1. S3Br in #2: r2SCAN+rVV10 ρ 2.81 g/cc, energy relative to the most stable decomposition products 47 meV/atom, cohesive energy 2.66 eV per atom
2. Tc5ZnGa3Si6 in #8: HSE06 computed energy band gap 1.05 eV
3. CuZnAl in P-62m: GGA-PBE magnetic moment 0.00 μ_B/atom
4. LiInBr2 in #122: r²SCAN ρ 3.94 g/cc, energy relative to the most stable decomposition products 67 meV/atom, cohesive energy 2.85 eV per atom
5. K2BaSiTe4 in #121: r2SCAN+rVV10 cell volume per atom 35.8 Å³ per atom
6. TlTaCl6 in #148: r2SCAN+rVV10 formation energy per atom -1.59 eV per atom
7. Al8C3N4 in #166: r2SCAN+rVV10 magnetic moment 0.00 μ_B/atom
8. Rb2TiAs2 in #72: r2SCAN+rVV10 static εr 14.8
9. half-Heusler ZrCoBi: r²SCAN optical permittivity ε_opt 18.64, lowest zone-centre optical mode frequency 177 1/cm, highest vibrational frequency 267 1/cm
10. ZnSnTe5 in #82: HSE06 computed energy band gap 1.25 eV
11. K2CuBi in #38: r2SCAN+rVV10 formation energy per atom -0.29 eV per atom
12. K4ZnBi2 in R-3m: HSE06 computed energy band gap 1.01 eV
13. ScRhP in #62: r2SCAN+rVV10 cell volume per atom 15.0 Å³ per atom
14. La3Mg in Pm-3m: r2SCAN+rVV10 formation energy per atom -0.03 eV per atom
15. Ca2AgTa3O10 in #119: DD-r2SCANH with spin-orbit coupling computed energy band gap 3.45 eV
16. Hf3ZrSn2C2 in #156: r²SCAN formation energy per atom -0.85 eV per atom
17. RbAlO2 in #122: r²SCAN magnetic moment 0.00 μ_B/atom
18. RbTlO2 in #166, temperature: 300: PET-OMAD, anharmonic (SCPH), static frequency at 300 K (on a structure that the potential relaxed and DFT didn't) static ω(Γ) of the lowest optical branch at room temperature (SCPH, MLIP) 69 1/cm
19. Y2WRuB4 in #31: GGA-PBE ρ 8.17 g/cc, energy relative to the most stable decomposition products 44 meV/atom, cohesive energy 6.57 eV per atom, total DOS at the Fermi energy 0.25 per eV per atom
20. Ba2AgS2I2 in I4/mmm: phonons alone in r2SCAN, at 300 K mean free path of conduction electrons at room temperature with the r2SCAN meta-GGA 14.3 nm
21. BaRe2O8 in #12: r²SCAN formation energy per atom -2.19 eV per atom
22. TaPt2 in Immm: r²SCAN resistivity ρ at 300 K 13.7 μΩ cm
23. Sr3In2 in #139: r²SCAN cell volume per atom 37.9 Å³ per atom
24. NOBrF6 in #1: r2SCAN+D4 ρ 2.79 g/cc